PBE predicts that Na3HfF8 in Cmcm, orthorhombic (biaxial ε_∥ = -3%, (010) plane) has a longest Hf bond length in the first coordination shell of 2.018 angstrom and a relative change in the (010) interplanar spacing of 0.964 %.
LDA predicts that Hf2Ti7 in Amm2, orthorhombic has a longest Hf bond length in the first coordination shell of 3.071 angstrom.
PBE predicts that hafnium zirconate in C2/m, monoclinic (biaxial ε_∥ = +1%, (010) plane) has a longest Hf bond length in the first coordination shell of 2.228 angstrom and a relative change in the (010) interplanar spacing of -0.894 %.
r2SCAN gives HfZrN2O in Cm (+3% biaxial strain in the (010) plane) a longest Hf bond length in the first coordination shell of 2.382 angstrom and a relative change in the (010) interplanar spacing of -1.762 %.
r2SCAN gives Hf3ZrO8 in P1, triclinic a longest Hf bond length in the first coordination shell of 2.242 angstrom.
PBEsol predicts that HfMoCN in Pm (+1% biaxial strain in the (001) plane) has a longest Hf bond length in the first coordination shell of 2.289 angstrom and a relative change in the (001) interplanar spacing of -0.830 %.
PBE predicts that Hf4Ti4Si5 in Cmmm, orthorhombic (biaxial ε_∥ = -1.5%, (001) plane) has a longest Hf bond length in the first coordination shell of 3.260 angstrom and a relative change in the (001) interplanar spacing of 1.464 %.
PBE gives Hf3Zr2N5 in C2/m, monoclinic (biaxial ε_∥ = +4.5%, (001) plane) a longest Hf bond length in the first coordination shell of 2.372 angstrom and a relative change in the (001) interplanar spacing of -2.592 %.
PBE predicts that cotunnite hafnium dioxide in Pnma, orthorhombic (biaxial ε_∥ = +1%, (010) plane) has a longest Hf bond length in the first coordination shell of 2.267 angstrom and a relative change in the (010) interplanar spacing of -0.790 %.
PBEsol gives HfGeSi2O8 in Imm2, orthorhombic (at 20 GPa) a longest Hf bond length in the first coordination shell of 2.016 angstrom and a volumetric strain of -6.736 %.
PBE+D3(BJ) gives HfSnS2Se2 in Pm, monoclinic ([001] axis strained uniaxially by +1%) a longest Hf bond length in the first coordination shell of 2.755 angstrom and a strain averaged over the two transverse directions of -0.250 %.
PBE+D3(BJ) predicts that HfZrSe4 in C2/m (+1.5% biaxial strain in the (100) plane) has a longest Hf bond length in the first coordination shell of 2.682 angstrom and a relative change in the (100) interplanar spacing of -0.600 %.
PBE gives HfZr3O8 in Amm2 (-1.5% uniaxial strain along [001]) a longest Hf bond length in the first coordination shell of 2.073 angstrom and a strain averaged over the two transverse directions of 0.149 %.
r2SCAN gives Pb2HfSnO6 in Pmm2, orthorhombic (biaxial ε_∥ = +1%, (010) plane) a longest Hf bond length in the first coordination shell of 2.131 angstrom and a relative change in the (010) interplanar spacing of -0.726 %.
r2SCAN predicts that TiHfCN in Pm, monoclinic ([001] axis strained uniaxially by +0.8%) has a longest Hf bond length in the first coordination shell of 2.292 angstrom and a strain averaged over the two transverse directions of -0.151 %.
r2SCAN predicts that HfTiO4 in Pmmm has a longest Hf bond length in the first coordination shell of 2.084 angstrom.
PBE predicts that hafnium(IV) silicate in Ima2, orthorhombic ([100] axis strained uniaxially by +1%) has a longest Hf bond length in the first coordination shell of 1.953 angstrom and a strain averaged over the two transverse directions of -0.315 %.
r2SCAN gives Ba3HfTi2O9 in Pmm2, orthorhombic (biaxial ε_∥ = -0.8%, (001) plane) a longest Hf bond length in the first coordination shell of 2.093 angstrom and a relative change in the (001) interplanar spacing of 0.706 %.
r2SCAN predicts that Ti2HfMoC4 in C2/m, monoclinic ([010] axis strained uniaxially by -1.2%) has a longest Hf bond length in the first coordination shell of 2.250 angstrom and a strain averaged over the two transverse directions of 0.265 %.
PBE predicts that HfTa3Si4 in Pmm2, orthorhombic (at 10 GPa) has a longest Hf bond length in the first coordination shell of 2.913 angstrom and a volumetric strain of -5.502 %.